Simulation summary

formula; case; method; remark; film energy relative to the polar orthorhombic phase (Pca2_1) film [meV per formula unit]
HfO2 with the tetragonal P42/nmc structure; film constrained in plane to the (111) net of the polar phase, biaxially strained by -1%, in its own energetically favored orientation; DFT-LDA; the same calculation in r2SCAN+rVV10 missed its lab check; 64.4
antipolar Pbca-Hf0.5Zr0.5O2 with 6.25% of the host cations replaced by titanium; lattice-matched to the polar phase's (111) plane under 0% biaxial strain, own minimum-energy orientation, cation disorder from a single Hf15Zr15Ti2O64 SQS; HSE06 on r²SCAN+rVV10 geometries; not checked against measurements; -5.5